Computed values

Compound; Space group; Case; Method; Remark; Result
rutile GeO2; P42/mnm; B interstitial, charge +3, no free-carrier scattering, averaged over directions; HSE06 (partly with r²SCAN force constants) + T-matrix and Boltzmann transport; "the same calculation in r2SCAN missed its lab check on dopants that give free carriers; the defect's scattering is probably a little low"; "threshold defect concentration (lowering the lattice thermal conductivity at 300 K by 10%) 2.4e+19 cm⁻³; threshold defect concentration (lowering the lattice thermal conductivity at 300 K by 50%) 3.4e+20 cm⁻³"
C; Fd-3m; interstitial Li, neutral, 1 unpaired electron; HSE06 (partly with r²SCAN force constants) + T-matrix and Boltzmann transport; "the same calculation in r2SCAN missed its lab check; leaves out scattering by the defect's spin or reorientation; from a small supercell, whose images affect the defect strongly"; "threshold defect concentration (lowering the lattice thermal conductivity at 300 K by 10%) 4.1e+18 cm⁻³; threshold defect concentration (lowering the lattice thermal conductivity at 300 K by 50%) 6.5e+19 cm⁻³"
bixbyite In2O3; Ia-3; Pt substituting for In, S6-symmetric In site, charge +2, 1 unpaired electron, no free-carrier scattering; r²SCAN + T-matrix and Boltzmann transport; "this method missed its lab check on dopants that give free carriers; the defect's scattering is probably a little low; leaves out scattering by the defect's spin or reorientation; sensitive to a small gap between the defect's levels"; threshold defect concentration (lowering the lattice thermal conductivity at 300 K by 10%) 1.2e+20 cm⁻³
wurtzite ZnO; -; Mn substituting for Zn, charge +1, 4 unpaired electrons, no free-carrier scattering, averaged over directions; PBEsol (partly with r²SCAN force constants) + T-matrix and Boltzmann transport; "the same calculation in r2SCAN missed its lab check on dopants that give free carriers; the defect's scattering is probably a little low; leaves out scattering by the defect's spin or reorientation; from a small supercell, whose images affect the defect strongly; sensitive to a small gap between the defect's levels"; "threshold defect concentration (lowering the lattice thermal conductivity at 300 K by 10%) 2.8e+19 cm⁻³; threshold defect concentration (lowering the lattice thermal conductivity at 300 K by 50%) 4.3e+20 cm⁻³"